{"formula": "gamma′-Co3Nb", "xc": "DFT (PBE)", "bulk modulus [GPa]": 239}